Computed values

- W_In near the a-Al2O3/bixbyite In2O3(001) interface, 6.6 Å past interface 1 into the bixbyite In2O3: DFT (r2SCAN) (remark: one site in one model; shallow levels aren't counted) stable charge across the gap of bixbyite In2O3 3 e
- Hf0.5Zr0.5O2 in the tetragonal P42/nmc structure with La replacing 6.25% of the cations, charge-balanced by vacancies on 1.56% of the O sites, epitaxially strained to the (111) plane of the polar phase at -3% biaxial strain, in its own lowest-energy orientation, single Hf15Zr15La2O63 SQS: r²SCAN+rVV10 (remark: not checked against measurements; the tetragonal cell is distorted, and is tetragonal only on average) mean optical permittivity 4.72
- dissociation of adsorbed Mo(NH3)Br2 into adsorbed Mo(NH3)Br and Br on Mo/N-terminated β-Mo2N(001): optB88-vdW//rev-vdW-DF2 (remark: the same calculation in rev-vdW-DF2 missed its lab check) activation barrier from the adsorbed reactant 0.58 eV
- c-boron nitride, Fe_i center, dopant-favourable growth limit, μ_Fe − μ_Fe(elemental) = 0 eV: r²SCAN with HSE06 band edges (remark: a lower state may be missing; not checked against measurements) formation energy with Fermi level at valence band top (charge +2) 7.43 eV, formation energy with Fermi level at valence band top (charge +1) 10.07 eV, formation energy with Fermi level at valence band top (charge 0) 13.78 eV, formation energy with Fermi level at valence band top (charge -1) 18.43 eV, formation energy with Fermi level at valence band top (charge -2) 24.41 eV, formation energy with Fermi level in mid gap 12.96 eV
- TiN(100) (clean surface), reaction Ru(EtCp)2 → C14H17Ru* + H* (by C-H scission, on the surface's metal atoms; Ru(EtCp)2 = bis(ethylcyclopentadienyl)ruthenium) at a full inhibitor layer of methanethiol (bound by MeSH → CH3S* + ½ H2; 6.2 per nm²), less one molecule per cell,, 10 Pa gas pressure, 1.78 nm² cell: transition-state theory on optB88-vdW//r²SCAN+rVV10 (remark: not checked against measurements; a higher saddle may lie on the way; with estimated vibrations) Arrhenius activation energy of the reaction from the adsorbed state (250 °C) 2.49 eV, log10 of the rate constant of the reaction from the adsorbed state in s⁻¹ (250 °C) -10.5, log10 of the reverse rate constant in s⁻¹ (250 °C) 7.7, log10 of the reaction probability per collision (250 °C) -21.7
- gaseous AlCl(NHtBu), name: (tert-butylamido)chloroaluminium: ωB97M-V//ωB97X-D3(BJ) change in the cation's energy on relaxing from the neutral's geometry (the cation is rearranged) -1.39 eV, change in the anion's energy on relaxing from the neutral's geometry -0.49 eV
- Hf0.5Zr0.5O2 in the tetragonal P42/nmc structure with Ca replacing 6.25% of the cations, charge-balanced by vacancies on 3.12% of the O sites, epitaxially strained to the (001) plane of the polar phase at 0% biaxial strain, in its own lowest-energy orientation, single Hf15Zr15Ca2O62 SQS: DFT (LDA) (remark: the same calculation in r2SCAN+rVV10 missed its lab check; the tetragonal cell is distorted, and is tetragonal only on average) mean static permittivity (at fixed strain) 30.8, static permittivity normal to the film (at fixed strain, with its fourfold axis in the film's plane) 33.7, lowest principal static permittivity (at fixed strain) 24.8, middle principal static permittivity (at fixed strain) 29.1, highest principal static permittivity (at fixed strain) 38.7
- beta-trisilicon tetranitride, (Ti_Si–H_i) defect complex, charge +1, C1 symmetry, atom: the defect's H, with 1 N and 1 Ti as neighbours: DFT (r2SCAN) on-site force constant (stiffest axis, with all other atoms held) 21.9 eV/Å², on-site force constant (middle axis, with all other atoms held) 6.77 eV/Å², on-site force constant (softest axis, with all other atoms held) 5.21 eV/Å², harmonic zero-point energy with H less that with D 88 meV
- dissociation of adsorbed PH3 into adsorbed PH2 and H on Ru(0001): optB88-vdW//rev-vdW-DF2 (remark: the same calculation in rev-vdW-DF2 missed its lab check; the saddle is mainly another motion than the bond's breaking) activation barrier from the adsorbed reactant 0.08 eV, energy of the transition state relative to the gas-phase reactant -1.53 eV
- vacancy-compensated La-doped Pca2₁ HfO2, La on 12.5% of cation sites and vacancies on 3.12% of O sites, stress-free, one Hf28La4O62 SQS, monodomain, 1 = long axis, 3 = polarization direction with fluorite as the nonpolar reference: r²SCAN+rVV10 clamped-ion piezoelectric constant e33 0.43 C/m², internal-strain part of the piezoelectric constant e33 -0.76 C/m², clamped-ion elastic constant C33 428 GPa
- D019 WIr3, cell and coordinates from the r²SCAN meta-GGA: r²SCAN + Boltzmann transport with a constant mean free path (remark: not checked against measurements) transverse orbital magnetoresistance Δρ/ρ (averaged over three axes, with field times mean free path at 100 T nm) 0.87 %, transverse orbital magnetoresistance Δρ/ρ (averaged over three axes, with field times mean free path at 1000 T nm) 28 %, longitudinal orbital magnetoresistance Δρ/ρ (averaged over three axes, with field times mean free path at 100 T nm) 0.23 %, longitudinal orbital magnetoresistance Δρ/ρ (averaged over three axes, with field times mean free path at 1000 T nm) 5.5 %
- HfO2 in Pca21, Ru on Hf's site: hybrid DFT (HSE06) distance from the Ru atom to its nearest neighbour, O (charge 0) 1.93 Å, displacement of the Ru atom from the lattice site (charge 0) 0.27 Å, distance from the Ru atom to its nearest neighbour, O (charge -1) 2.00 Å, displacement of the Ru atom from the lattice site (charge -1) 0.26 Å, distance from the Ru atom to its nearest neighbour, O (charge -2) 2.07 Å, displacement of the Ru atom from the lattice site (charge -2) 0.43 Å
- fluorite-type nickel disilicide, Sb_Si center: DFT (r2SCAN) (remark: not checked against measurements) isotropic principal value of the elastic dipole (positive if it expands the crystal) 14.3 eV
- bare Pt(111), trichloro(cyclopentadienyl)hafnium adsorbed, 1.07 nm² cell: optB88-vdW//r²SCAN+rVV10 (remark: not checked against measurements; its electronic state is in doubt) molecular adsorption energy (negative if bound) -1.52 eV
- P42/nmc HfO2 containing 6.25 cation% W and compensating cation vacancies on 3.12% of the cation sites, zero stress, one Hf29W2O64 special quasirandom structure (SQS): DFT (LDA) (remark: not checked against measurements; the tetragonal cell is distorted, and is tetragonal only on average; the cell is held, and may deform if free) mean optical permittivity 5.22
- the aqueous cleavage of the Si-C bond of Si(OH)3-CH2OH (a cluster model of a low-k film, as made or after a plasma) by OH⁻, 3 further explicit waters, etchant at 1 mol/L, associative path: ωB97M-V/C-PCM//B3LYP-D4 (remark: this method missed its lab check; the change with temperature is unreliable) log10 of the Eyring rate per bond in s⁻¹ (80 °C, 1 mol/L of etchant) -2.8
- InGaZnO4 in P2/m, Zn on Ga's site, Ga and Zn ordered in rows, charge +1, spin 1, about Cs symmetry, nucleus: In with 6 O at 2.16 to 2.23 Å, 4.68 Å from the atom with the most spin: r²SCAN on HSE06 geometries (remark: a mean over unlike nuclei or directions) quadrupole coupling eQVzz/h of ¹¹⁵In 186 MHz, net spin on the atom (in its Voronoi cell) -0.002 electrons
- the gas-phase abstraction Ir(MeCp)(cod) + CH3 → Ir(cyclo[CH2CH2CHCHCH2CHCHCH])(MeCp) + CH4, cod: 1,5-cyclooctadiene: ωB97X-D3(BJ) C-H distance (reacting bond in the first reactant) 1.11 Å, C-H Mayer bond order (reacting bond in the first reactant) 0.93, Hirshfeld charge on the Ir in the first reactant 0.19 e, Hirshfeld charge on the C at the reaction site in the first reactant -0.08 e
- HfZrO4 in Pc, vacancy of Hf, polar orthorhombic phase, Hf and Zr in alternate (001) planes, charge -1, spin 1/2, about C1 symmetry, nucleus: Zr with 7 O at 2.07 to 2.42 Å, 3.26 Å from the atom with the most spin: r²SCAN on HSE06 geometries (remark: the state is in doubt; the isotropic part is numerically unsure by about 3 MHz; the isotropic part lacks core polarization; in a test radical the isotropic part was over 25% off the all-electron value) isotropic ⁹¹Zr hyperfine coupling a 3.69 MHz
- gaseous Ge(OtBu)2: PBE0-D3(BJ) dipole moment 1.60 D, HOMO energy -7.03 eV, calculated HOMO-LUMO gap 5.63 eV, zero-point energy 659.8 kJ/mol, standard entropy at 298 K 502 J/(mol K), harmonic wavenumber of the strongest infrared band 979 cm-1
- lanthanum-doped TiO2 anatase (4 La in place of titanium and 2 vacant oxygen sites in 8 formula units), most stable of the configurations tested, unstressed P21/c structure: HSE06 on r²SCAN+rVV10 geometries (remark: not checked against measurements; the anatase cell is probably only metastable; the anatase cell is partly reconstructed) calculated band gap 5.81 eV
- GaN (P63mc) with Te on 2.78% of the N sites (1.2×10²¹ cm⁻³), periodic array of neutral dopants, at the undoped r2SCAN lattice, no spin-orbit coupling: LAK on r²SCAN geometries (remark: not checked against measurements; the valence band edge is ill-defined) shift on doping of the lowest level into which the valence band edge splits -0.232 eV, spectral weight of the lowest level into which the valence band edge splits 45 %, shift on doping of the second-lowest level into which the valence band edge splits 0.289 eV, spectral weight of the second-lowest level into which the valence band edge splits 48 %
- bare Ru(0001) vs. methylated amorphous SiO2 standing in for SiOCH, σ(Si-CH3) = 2.8 nm⁻², σ(OH) = 1.4 nm⁻², initial uptake of bis(ethylcyclopentadienyl)ruthenium after the inhibitor benzenethiol (100 Pa; a layer with a one-molecule gap in each cell wherever it stays), precursor supplied at 10 Pa: transition-state theory on r²SCAN+rVV10 (no better than guessing on published processes) (remark: this method missed its lab check on sticking probabilities; first steps on ideal surfaces, not a film's selectivity; one patch of a glass that a learned potential made; the slab may have a lower form; this approach missed its lab check on selectivity; uptake on Ru(0001) may be too high; uptake on SiOCH may be too high) log10 of the uptake rate on Ru(0001) over that on SiOCH (250 °C) 18.6, log10 of the uptake rate on Ru(0001) over that on SiOCH (350 °C) 15.5
- pristine AlN (10-10) facet, surface Al atom (bonded to 3 N, and to S of the adsorbate; level with the adsorbate-free surface's top heavy atom; Al-N 1.80 to 1.92 Å, Al-adsorbate S 2.54 Å) beside reacted EtSH (split into C2H5S (on Al) and H (on N)), adsorption density 1.08 nm⁻²: PBEsol ΔSCF on r²SCAN+rVV10 geometries (remark: its lab check passed, but had no case like this; other products may be lower) core-level Al 2p3/2 binding-energy shift (relative to the substrate's own line) 0.42 eV
- gas-phase dissociation B(vinyl)⁻ → B + C2H3⁻: ωB97M-V//ωB97X-D3(BJ) (remark: not checked against measurements) dissociation energy at 0 K 4.26 eV
- Si–N bond cleavage in the silicon oxynitride cluster model Si(OSiH3)3-NHSiH3 by OH⁻ in aqueous solution, associative attack at 1 molar etchant, with 3 more water molecules included explicitly: ωB97M-V/SMD//B3LYP-D4 (remark: this method missed its lab check; the change with temperature is unreliable; ωB97M-V's Si-N barriers are far below those from measured etch rates) Gibbs energy barrier at 80 °C (largest rise from the reactants or any minimum reached first) 52.1 kJ/mol, log10 of the Eyring rate per bond in s⁻¹ (80 °C, 1 mol/L of etchant) 5.2
- bare NiSi (010) substrate (Pnma axes, b < a, c), C atom (bonded to 2 H and 2 C) of intact adsorbed EtCOOH, adsorption density 0.89 nm⁻²: PBEsol ΔSCF on r²SCAN+rVV10 geometries (remark: its lab check passed, but had no case like this; the thin slab distorts; the surface is metastable, as it has a lower form; at best metastable, as a reacted form is lower; a bond of the surface opens) core-level C 1s binding energy (from the Fermi level, calibrated to one measured line) 284.78 eV
- pristine Mo(110), reaction MoCl5 → MoCl4* + Cl* at a full inhibitor layer of acetone (bound by acetone → C3H5O* + ½ H2; 4.6 per nm²), less one molecule per cell,, A = 1.54 nm² per cell: r²SCAN+rVV10 (remark: not checked against measurements; from a constrained structure, not a true saddle; other bonds change too; the inhibitors move aside, over an unknown barrier) transition-state energy (relative to the separated reactants) -3.62 eV, activation barrier (from the adsorbed state) 1.11 eV
- 2H-MoSe2 (monolayer, free-standing), defect: SH_Se: hybrid DFT (HSE06) (remark: such values missed their lab check) transition level above valence band (+1/0) 1.19 eV, transition level below conduction band (+1/0) 0.78 eV, transition level relative to the vacuum level (+1/0) -4.53 eV, transition level above valence band (0/-1) 2.02 eV, transition level below conduction band (0/-1) -0.05 eV, transition level relative to the vacuum level (0/-1) -3.70 eV
- orthorhombic titanium disilicide in Fddd, orthorhombic, Zn_Ti center, Δμi ≤ 0 and vacancy E_f ≥ 0 as the only bounds on the rich limits, no limits from other compounds: RPBE on r²SCAN geometries (remark: not checked against measurements) solution energy (Ti-rich, Zn from bulk Zn) 3.43 eV, solution energy (Si-rich, Zn from bulk Zn) 1.89 eV
- N at a subsurface interstitial site of Al-terminated RuAl(100), 1.4 × 10¹⁴ N atoms/cm², most stable position down to a depth of 2.15 Å: rev-vdW-DF2 largest displacement of a host atom 0.66 Å, strain energy of the host lattice 1.44 eV
- hydrolytic cleavage of the silicon–oxygen bond of the SiO2 model compound Si(OSiH3)F2-OSiH3 facilitated by aqueous H3PO4, associative attack at 1 molar etchant, with 3 more water molecules included explicitly: r²SCAN-D4/SMD//B3LYP-D4 (remark: this method missed its lab check) Gibbs energy of the reactant complex relative to the separated reactants (25 °C) 17.4 kJ/mol, Gibbs energy of the first transition state relative to the separated reactants (Si-O forms, 25 °C) 44.5 kJ/mol, Gibbs energy of the first intermediate relative to the separated reactants (adduct, 25 °C) 38.6 kJ/mol, Gibbs energy of the second intermediate relative to the separated reactants (adduct, 25 °C) 36.2 kJ/mol, Gibbs energy of the third intermediate relative to the separated reactants (adduct, 25 °C) 47.6 kJ/mol, Gibbs energy of the product complex relative to the separated reactants (25 °C) 29.3 kJ/mol